crystal & symmetry & case & method & remark & result \\
\hline
amorphous form of InGaZnO$_{4}$ & - & Ga atom (with a share of the trapped electrons; neighbours O at 1.88, 1.89 and 1.90 Å; nearest metal Ga at 2.60 Å; 1.56 Å from the defect) at an O vacancy (charge 0; the missing O was bonded to 2 Ga and 1 Zn; nearest metals Ga at 1.6 Å, Ga at 1.6 Å, Zn at 2.0 Å, Zn at 3.8 Å and In at 3.8 Å) & LAK ΔSCF on r2SCAN geometries & not checked against measurements; a learned potential made the glass & core-level Ga 2p binding-energy shift (relative to its element's mean in the defect-free film) 0.07 eV \\
MoSi2 & I4/mmm & C11b structure, in tension along [001], other stresses relaxed & DFT-r2SCAN & past the first instability in r2SCAN & volume change (at 10% tensile strain) 6.6 %; volume change (at 12.5% tensile strain) 8.2 %; volume change (at 15% tensile strain) 9.9 %; volume change (at 17.5% tensile strain) 11.7 %; volume change (at 20% tensile strain) 13.5 %; volume change (at 22.5% tensile strain) 15.4 % \\
process e⁻ + NiCl(NH$_{2}$) → NiCl + NH$_{2}$⁻ (dissociative attachment, gas phase) & - & - & B2GP-PLYP-D3(BJ)//ωB97X-D3(BJ) & not checked against measurements; spin-contaminated; an electronic state is unsure & thermochemical threshold energy at 0 K 2.96 eV \\
F occupying the oxygen site in amorphous 2:3:1 In-Ga-Zn oxide & - & at an O site originally bonded to In at 2.05 Å, In at 2.08 Å, In at 2.11 Å, Fermi level at the conduction band minimum, against ½F2 and ½O2 & DFT-r2SCAN & a learned potential made the glass; not checked against measurements; one site in one model; the ion has left its site, so it's more like an interstitial near a neutral vacancy & formation energy (charge -1) 0.66 eV \\